| formula | space group | case | method | remark | result |
|---|---|---|---|---|---|
| Mg8AuAl2 (001) | Immm, No. 71 | film thickness 7.1 Å | HSE | doubtful | density of states within about 0.2 eV of the Fermi level 0.512 states/eV per atom |
| Ti6N2O | P-31m, No. 162 | - | WC | - | density of states within about 0.2 eV of the Fermi level 0.902 states/eV per atom |
| Ba2ZnAl (11-20) | R3m, No. 160 | film thickness 4.5 Å | BEEF-vdW | doubtful | density of states within about 0.2 eV of the Fermi level 1.231 states/eV per atom |
| SrMg4 | I4/m, No. 87 | - | r²SCAN | - | density of states within about 0.2 eV of the Fermi level 0.439 states/eV per atom |
| Ti4AuAsN2 | P-6m2 | (11-20) surface, 4.6 Å film | HSE | - | density of states within about 0.2 eV of the Fermi level 0.353 states/eV per atom |
| Ti13Ni2 | P-1 | (010) surface, 12.8 Å film | HISS | - | density of states within about 0.2 eV of the Fermi level 0.499 states/eV per atom |
| CaPd2GaGe (100) | P4/nmm, No. 129 | film thickness 6.2 Å | vdW-DF-cx | - | density of states within about 0.2 eV of the Fermi level 0.669 states/eV per atom |
| PtCuAl (110) | F-43m, No. 216 | film thickness 8.2 Å | r²SCAN | - | density of states within about 0.2 eV of the Fermi level 0.368 states/eV per atom |
| Hf2Zr3C2N3 (001) | I4/mmm, No. 139 | film thickness 11.4 Å | r²SCAN | - | density of states within about 0.2 eV of the Fermi level 0.330 states/eV per atom |
| LaPtAs (11-20) | P-6m2, No. 187 | film thickness 10.8 Å | r²SCAN | - | density of states within about 0.2 eV of the Fermi level 0.311 states/eV per atom |
| Ru2IrSi3 (110) | P4/mmm, No. 123 | film thickness 4.2 Å | GGA-PBEsol | doubtful | density of states within about 0.2 eV of the Fermi level 0.633 states/eV per atom |
| Pd2CuIn (11-20) | P3m1, No. 156 | film thickness 4.4 Å | r²SCAN | - | density of states within about 0.2 eV of the Fermi level 0.871 states/eV per atom |
| Pd2ZnIn (110) | Fm-3m, No. 225 | film thickness 11.1 Å | HSE | doubtful | density of states within about 0.2 eV of the Fermi level 0.344 states/eV per atom |
| Sc3Pt2Sn3 | P-62m, No. 189 | - | SOGGA | - | density of states within about 0.2 eV of the Fermi level 0.474 states/eV per atom |
| MoCo2 (001) | Cmcm, No. 63 | film thickness 6.1 Å | HSE | - | density of states within about 0.2 eV of the Fermi level 0.499 states/eV per atom; spin polarisation near the Fermi level 30.89 %; largest spin moment on one atom 1.967 μB |
| CaPd2Sb (110) | Pnma, No. 62 | film thickness 7.8 Å | GGA-PBEsol | - | density of states within about 0.2 eV of the Fermi level 0.582 states/eV per atom |
| Co (111) | Fm-3m, No. 225 | film thickness 4.0 Å | DFT-LDA | - | density of states within about 0.2 eV of the Fermi level 0.782 states/eV per atom; spin polarisation near the Fermi level -49.95 %; largest spin moment on one atom 1.687 μB; magnetocrystalline anisotropy (positive for an easy axis) 0.097 meV/atom; magnetocrystalline anisotropy per area of the film (positive for an easy axis) 0.610 mJ/m²; orbital moment of the most magnetic element 0.056 μB |
| IrCo2 | C2/m | (001) surface, 17.5 Å film | r²SCAN | - | density of states within about 0.2 eV of the Fermi level 0.849 states/eV per atom; spin polarisation near the Fermi level -46.53 %; largest spin moment on one atom 2.008 μB |
| Mg3IrCu (100) | Cmcm, No. 63 | film thickness 8.9 Å | GGA-PBEsol | doubtful | density of states within about 0.2 eV of the Fermi level 0.466 states/eV per atom |
| HfIrCuAl | F-43m | (110) surface, 6.6 Å film | r²SCAN+SOC | doubtful | density of states within about 0.2 eV of the Fermi level 0.519 states/eV per atom |
| VTe4 | P4/nbm, No. 125 | 2D sheet, 2-layer | r²SCAN+D3(BJ) | - | density of states within about 0.2 eV of the Fermi level 0.157 states/eV per atom; spin polarisation near the Fermi level 33.15 %; largest spin moment on one atom 1.800 μB |
| NbRhNi (010) | Amm2, No. 38 | film thickness 5.4 Å | r²SCAN | - | density of states within about 0.2 eV of the Fermi level 0.964 states/eV per atom |
| TaSi (001) | P213, No. 198 | film thickness 10.0 Å | GGA-PBEsol | - | density of states within about 0.2 eV of the Fermi level 0.457 states/eV per atom |
| Ir2Ni | I4/mmm, No. 139 | - | WC | - | density of states within about 0.2 eV of the Fermi level 1.275 states/eV per atom; mean Fermi velocity 4.068 10⁵ m/s |
| L12 Ni3Ge (311) | - | film thickness 4.3 Å | r²SCAN | - | density of states within about 0.2 eV of the Fermi level 0.997 states/eV per atom |
| Ta3W | - | (110)-oriented film, ca. 9 Å thick, outermost tungsten exchanged for rhenium | HISS | - | density of states within about 0.2 eV of the Fermi level 0.800 states/eV per atom |
| BaCaZn (010) | C2/m, No. 12 | film thickness 4.4 Å | HSE | - | density of states within about 0.2 eV of the Fermi level 1.197 states/eV per atom |
| InSnSb (11-20) | P3m1, No. 156 | film thickness 6.4 Å | r²SCAN+SOC | - | density of states within about 0.2 eV of the Fermi level 0.228 states/eV per atom |
| Fe5Co4Ni | P4/m | (101) surface, 10.3 Å film | r²SCAN | - | density of states within about 0.2 eV of the Fermi level 0.548 states/eV per atom; spin polarisation near the Fermi level -55.00 %; largest spin moment on one atom 3.232 μB |
| MgHfSb (001) | P4/nmm, No. 129 | film thickness 14.7 Å | GGA-PBEsol | - | density of states within about 0.2 eV of the Fermi level 0.304 states/eV per atom |
| Y2PtAg | P4/mmm, No. 123 | - | GGA-PBEsol | doubtful | density of states within about 0.2 eV of the Fermi level 0.672 states/eV per atom |
| Au4Si | C2221 | (001) surface, 11.7 Å film | GGA-PBEsol | - | density of states within about 0.2 eV of the Fermi level 0.331 states/eV per atom |